{"formula": "diamond cubic Si", "sg": "Fd-3m", "case": "Cr on Si's site, charge 0, spin 1, about Td symmetry, nucleus: Si with 3 Si at 2.35 Å and 1 Cr at 2.44 Å, 2.44 Å from the atom with the most spin, mean of 4 alike", "xc": "r2SCAN on HSE06 geometries", "remark": "may be spin-contaminated", "spin-up minus spin-down electron count in the atom's Voronoi cell [electrons]": -0.154}
{"formula": "4H-SiC", "sg": "P63mc", "case": "interstitial B, 4H polytype, charge +2, spin 1/2, about C3v symmetry, nucleus: C with 4 Si at 1.87 to 1.90 Å, 4.49 Å from the atom with the most spin, mean of 3 alike", "xc": "r2SCAN on HSE06 geometries", "spin-up minus spin-down electron count in the atom's Voronoi cell [electrons]": 0.011}
{"formula": "β-Si3N4", "sg": "P63/m", "case": "S on N's site, charge -2, spin 1/2, on the N site with 3 Si at a mean 1.74 Å, about C1 symmetry, nucleus: Si with 3 N at 1.77 to 1.85 Å and 1 Si at 2.44 Å, 3.03 Å from the atom with the most spin", "xc": "r2SCAN on HSE06 geometries", "remark": "this charge is never the stable one", "spin-up minus spin-down electron count in the atom's Voronoi cell [electrons]": 0.079}
{"formula": "HfSiO4", "sg": "I41/amd", "case": "vacancy of Hf next to interstitial H, charge 0, spin 1/2, about C1 symmetry, nucleus: Hf with 8 O at 2.11 to 2.26 Å, 4.59 Å from the atom with the most spin", "xc": "PBEsol on HSE06 geometries", "remark": "this charge is never the stable one", "spin-up minus spin-down electron count in the atom's Voronoi cell [electrons]": -0.001}
{"formula": "α-quartz SiO2", "case": "(N_O–P_Si) defect complex, charge +1, spin 1/2, about C1 symmetry, nucleus: P with 3 O at 1.53 Å and 1 N at 1.62 Å, part of the defect, 1.62 Å from the atom with the most spin", "xc": "DD-PBE0 on HSE06 geometries", "spin-up minus spin-down electron count in the atom's Voronoi cell [electrons]": 0.009}
{"formula": "hexagonal La2O3", "sg": "P-3m1", "case": "O_i center, charge -1, spin 1/2, about C2h symmetry, nucleus: La with 8 O at 2.35 to 2.85 Å, 2.65 Å from the atom with the most spin, mean of 4 alike", "xc": "DD-PBE0 on HSE06 geometries", "remark": "this charge is never the stable one", "spin-up minus spin-down electron count in the atom's Voronoi cell [electrons]": -0.004}
{"formula": "HfO2", "sg": "Pca21", "case": "vacancy of Hf, charge -1, spin 1/2, about C1 symmetry, nucleus: Hf with 7 O at 2.05 to 2.31 Å, 4.16 Å from the atom with the most spin", "xc": "PBEsol on HSE06 geometries", "remark": "the state is in doubt; the electron may be partly the host's own", "spin-up minus spin-down electron count in the atom's Voronoi cell [electrons]": 0.000}
{"formula": "diamond-cubic Ge", "sg": "Fd-3m", "case": "vacancy of Ge, at the measured lattice, charge -3, spin 1/2, about C1 symmetry, nucleus: Ge with 4 Ge at 2.45 to 2.49 Å, 4.31 Å from the atom with the most spin", "xc": "DD-PBE0 on HSE06 geometries", "remark": "probably depends on the cell's size; sensitive to the k-mesh", "spin-up minus spin-down electron count in the atom's Voronoi cell [electrons]": 0.033}
{"formula": "N2 O1 Si2", "sg": "Cmc21", "case": "B_Si center, charge +1, spin 1, about C1 symmetry, nucleus: Si with 1 O at 1.60 Å and 3 N at 1.70 to 1.82 Å, 1.82 Å from the atom with the most spin", "xc": "PBEsol on HSE06 geometries", "spin-up minus spin-down electron count in the atom's Voronoi cell [electrons]": -0.001}
{"formula": "rutile SnO2", "case": "(N_O–H_i) defect complex, charge +1, spin 1/2, about Cs symmetry, nucleus: Sn with 5 O at 2.03 to 2.07 Å and 1 N at 2.13 Å, 2.13 Å from the atom with the most spin", "xc": "HSE06", "remark": "a lower, rearranged state exists", "spin-up minus spin-down electron count in the atom's Voronoi cell [electrons]": -0.005, "s contribution to the site's PAW-sphere spin magnetisation [electrons]": -0.006, "PAW-sphere p spin population of the atom [electrons]": -0.008, "integrated d spin density inside the atomic PAW sphere [electrons]": 0.001, "atomic f spin population ρ_f (PAW sphere) [electrons]": 0.003}
{"formula": "ordered Hf0.5Zr0.5O2", "sg": "Pc", "case": "(C_O–V_O) defect complex, polar orthorhombic phase, Hf and Zr in alternate (001) planes, charge +1, spin 1/2, on the O site with 2 Hf and 2 Zr at a mean 2.19 Å and the O site with 2 Hf and 2 Zr at a mean 2.19 Å, about C1 symmetry, nucleus: Hf with 7 O at 2.03 to 2.26 Å, 4.45 Å from the atom with the most spin", "xc": "DD-PBE0 on HSE06 geometries", "remark": "this charge is never the stable one", "spin-up minus spin-down electron count in the atom's Voronoi cell [electrons]": 0.007}
{"formula": "zinc-blende SiGe", "sg": "F-43m", "case": "vacancy of Ge, an ordered alloy, charge -3, spin 1/2, about C2v symmetry, nucleus: Si with 3 Ge at 2.47 to 2.56 Å and 1 Si at 2.73 Å, with the most spin, mean of 2 alike", "xc": "r2SCAN on HSE06 geometries", "remark": "a lower, rearranged state exists; the state is in doubt", "spin-up minus spin-down electron count in the atom's Voronoi cell [electrons]": 0.179}